Simulation summary

Crystal, Symmetry, Method, Magnetic moment [Bohr magnetons per atom]
NaMnO2, P2/c, GAM, 0.00